r²SCAN molecular dynamics run on GaAs (110) bearing one OH on every topmost Ga atom and one H on every topmost As atom, recoil ejection of AsH from the surface, single trajectory, recoil energy 8.669 eV, whole AsH group kicked along the outward surface normal, 3 As–Ga bonds to the surface, group's As atom 2.08 Å below the topmost atom, 1.35 nm² cell, 0 K finished: normal kinetic energy of AsH at 120.49 fs = 1.14 eV, normal kinetic energy of AsH at 151.02 fs = 1.02 eV, normal kinetic energy of AsH at 182.52 fs = 1.00 eV